[r2SCAN+rVV10] Ba2AuZrTe5 in Cmc21: number of electrons in occupied 5s states per Te atom = 1.8, normalized first moment of the occupied Te 5s projected density of states about EF = -10.64 eV, number of electrons in occupied 5p states per Te atom = 4.8, normalized first moment of the occupied Te 5p projected density of states about EF = -2.10 eV
[r2SCAN] La6Co13Tl in I4/mcm: number of electrons in occupied 6s states per Tl atom = 1.3, normalized first moment of the occupied Tl 6s projected density of states about EF = -6.57 eV, number of electrons in occupied 6p states per Tl atom = 2.3, normalized first moment of the occupied Tl 6p projected density of states about EF = -1.02 eV
[r2SCAN] YMnInS3 in Cmcm: number of electrons in occupied 3p states per S atom = 4.8, sulfur 3p band centre (filled states only, valence band top at zero) = -2.69 eV
[r2SCAN] MgZrPt in Pnma: number of electrons in occupied 4d states per Zr atom = 3.2, normalized first moment of the occupied Zr 4d projected density of states about EF = -2.34 eV, number of electrons in occupied 5d states per Pt atom = 9.0, normalized first moment of the occupied Pt 5d projected density of states about EF = -4.02 eV
[r2SCAN] lanthanum iron copper silicide La₃Fe₂Cu₂Si₄ in Immm: number of electrons in occupied 3d states per Cu atom = 9.7, normalized first moment of the occupied Cu 3d projected density of states about EF = -3.43 eV, number of electrons in occupied 3p states per Si atom = 3.2, normalized first moment of the occupied Si 3p projected density of states about EF = -2.71 eV
[r2SCAN] Y-Mg-Cu compound YMgCu in Pnma: number of electrons in occupied 4d states per Y atom = 2.6, normalized first moment of the occupied Y 4d projected density of states about EF = -1.64 eV, number of electrons in occupied 3d states per Cu atom = 9.7, normalized first moment of the occupied Cu 3d projected density of states about EF = -3.06 eV
[r2SCAN+U] Tl2ZnVF6 in Fm-3m: number of electrons in occupied 6s states per Tl atom = 1.9, thallium 6s band centre (filled states only, valence band top at zero) = -4.57 eV, number of electrons in occupied 6p states per Tl atom = 0.5, thallium 6p band centre (filled states only, valence band top at zero) = -6.13 eV, number of electrons in occupied 3d states per Zn atom = 10, zinc 3d band centre (filled states only, valence band top at zero) = -6.49 eV
[r2SCAN] Ni-Rh-Zn-Ga compound NiRhZnGa in F-43m: number of electrons in occupied 3d states per Ni atom = 9.0, normalized first moment of the occupied Ni 3d projected density of states about EF = -2.09 eV, number of electrons in occupied 4d states per Rh atom = 8.6, normalized first moment of the occupied Rh 4d projected density of states about EF = -3.06 eV, number of electrons in occupied 3d states per Zn atom = 10, normalized first moment of the occupied Zn 3d projected density of states about EF = -7.72 eV